optB88-vdW//rev-vdW-DF2 gives *CHCHCCHCO → *CHCHCCHC + *O over Ir(100) (remark: the same calculation in rev-vdW-DF2 missed its lab check) an intrinsic activation energy of the surface step, from the adsorbed reactant of 1.10 eV.
ωB97X-D3(BJ) predicts that the abstraction reaction of Al(CH3CH(CH3)O)(CH3)2 with NH2 in the gas phase, yielding Al(CH3CH(CH2)O)(CH3)2 and NH3 has a change in entropy from reactants to products at 298 K and 1 bar of -1.9 J/(mol K) and a ZPE contribution to the enthalpy of reaction of 1.0 kJ/mol.
PBEsol on rescaled r2SCAN geometries predicts that Ar bound to the Mo vacancy in trimolybdenum silicide (Pm-3n, cubic) (Ar in V_Mo (10 Mo, 4 Si nearby), solution energy with vacancy formation, μ_Ar = Ar gas, μ_Mo = elemental Mo) (remark: not checked against measurements) has a solution energy E_sol excluding zero-point energy of 8.52 eV and a ΔE_sol (with r2SCAN ZPE correction) of 8.57 eV.
LAK on r2SCAN geometries predicts that an O atom (bonded to 2 Ga and 1 Zn; 3.91 Å from the defect) at an O vacancy (charge +2; the missing O was bonded to 2 Ga and 2 Zn; nearest metals Ga at 1.9 Å, Zn at 2.2 Å, Zn at 2.3 Å, Ga at 3.3 Å and Zn at 3.6 Å) in amorphous Ga-Zn oxide (Ga:Zn = 1:1) (remark: such values missed their lab check; a learned potential made the glass; includes a lasting rearrangement of the glass) has an electric quadrupole coupling constant C_Q of the O-17 nucleus of 5.06 MHz.
HSE06-D3(BJ)//r2SCAN+rVV10 with a ωB97M-V cluster correction gives the reaction Sn-O-H* + InMe3 → Sn-O-InMe2* + CH4 (next cycle's ligand exchange; following O-H* + SnCl4 → O-SnCl3* + HCl and then O-SnCl3* + H2O → O-SnCl2(OH)* + HCl and then O-SnCl2(OH)* + H2O → O-SnCl(OH)2* + HCl and then O-SnCl(OH)2* + H2O → O-Sn(OH)3* + HCl; the grafted Sn is bonded to one O and one OH of the surface) on (101)-oriented alpha-cristobalite SiO2 with a silanol number of 4.9 OH/nm2 (all single silanols) (A_cell = 1.63 nm²) (remark: not checked against measurements; other bonds change too; the starting surface has a lower form) a net energy change from isolated reactants to isolated products of -1.77 eV, an energy change on going from infinitely separated reactants to surface-bound products, before any desorb of -1.89 eV and a gaseous product desorption energy of 0.12 eV.
HSE06 (partly with r2SCAN force constants) + T-matrix and Boltzmann transport predicts that a K atom occupying an In lattice site in IGZO (R3m, rhombohedral) (ordered host, 1×10²⁰ defects per cm³ in charge state -2, excluding free-carrier scattering) (remark: the same calculation in r2SCAN missed its lab check on dopants that give free carriers; the real, disordered material conducts heat much less well) has a mean inverse phonon lifetime at 0.5 THz from the defect mass difference alone of 0.0064 ns⁻¹, a mean inverse phonon lifetime at 1 THz from the defect mass difference alone of 0.097 ns⁻¹, a mean inverse phonon lifetime at 1.5 THz from the defect mass difference alone of 0.50 ns⁻¹, a mean inverse phonon lifetime at 2 THz from the defect mass difference alone of 1.1 ns⁻¹, a mean inverse phonon lifetime at 3 THz from the defect mass difference alone of 11 ns⁻¹ and a mean inverse phonon lifetime at 4 THz from the defect mass difference alone of 20 ns⁻¹.
CCSD(T) with a fixed core hole on r2SCAN+rVV10 geometries predicts that an O atom (bonded to S; one of 2 alike) of gaseous sulfuryl chloride (SO2Cl2) (free molecule) has an O 1s chemical shift referenced to the oxygen atom bonded to 2 H in the free H2O molecule of -0.35 eV.
r2SCAN gives an O atom (bonded to 2 In and 1 Ga; 3.34 Å from the defect) at an O vacancy (charge 0; the missing O was bonded to 1 In and 2 Ga; nearest metals Ga at 1.6 Å, Ga at 1.6 Å, In at 2.3 Å, Ga at 3.5 Å and Ga at 3.8 Å) in amorphous In-Ga-Zn oxide (In:Ga:Zn = 2:3:1) (remark: such values missed their lab check; a learned potential made the glass) an electric quadrupole coupling constant C_Q of the O-17 nucleus of -3.36 MHz and an EFG tensor asymmetry of 0.52.
harmonic transition-state theory on r2SCAN+rVV10//rev-vdW-DF2 predicts that dissociation of OH* into H* and O* on the Al-terminated ZrAl3(110) surface of the D0₂₃ phase (remark: the same calculation in rev-vdW-DF2 missed its lab check on barriers) has a log10(kf/s⁻¹) at 200 °C of 3.2, a log10(kf/s⁻¹) at 300 °C of 4.9, a log10(kf/s⁻¹) at 400 °C of 6.1 and a log10 of the reverse reaction rate per site in s⁻¹ at unit coverages and 300 °C of 0.2.
r2SCAN+rVV10 predicts that SnCl4 adsorbed on bare monoclinic HfO2(-111) (coverage 0.76 per nm², intact) (remark: not checked against measurements) has an adsorption energy E_ads (negative = exothermic) of -2.85 eV.
HSE06 predicts that an O atom (bonded to 3 Hf at 2.02 to 2.28 Å; 5.2 Å from the defect's centre; 3.2 Å into the amorphous HfO2 from the SiO2/HfO2 interface nearest the channel's lower face) at interstitial H (charge +1; 5.2 Å into the amorphous HfO2 from the SiO2/HfO2 interface nearest the channel's lower face) in a stack of HfO2/SiO2 bilayer on (110) silicon (remark: one small model of the interface; includes a wider rearrangement of the stack) has an O IAO charge (ground state) of -0.77 e.
LC-ωPBE-D3(BJ)/SMD//B3LYP-D4 gives the aqueous cleavage of the Sn-O bond of Sn(OH)3-OZn(OH)(H2O)2 (a cluster model of an oxide of In, Ga, Zn or Sn, such as IGZO or ITO) by H2O2 (keeping its O-O bond) (3 further explicit waters, etchant at 1 mol/L, a path on which the metal first binds the new group) (remark: this method missed its lab check; includes the metal's uptake of water; the metal may hold too few waters; forms with a further bridge, which can be much lower, were left out) a Gibbs free energy of association of the separated reactants into the reactant complex at 25 °C of -98.4 kJ/mol, a ΔG_TS1 relative to the sum of the isolated reactants (Sn–O bond making, T = 25 °C) of -60.2 kJ/mol, a ΔG(INT1) at 25 °C relative to separated reactants (scissile bond intact, incoming non-water ligand coordinated to the metal) of -83.9 kJ/mol, a ΔG‡ of TS2 (2 H transfers) measured from the separated reactants at 25 °C of -67.1 kJ/mol and a G(INT2) − G(separated reactants) at 25 °C (bond intact, new non-aqua ligand on the metal) of -97.4 kJ/mol.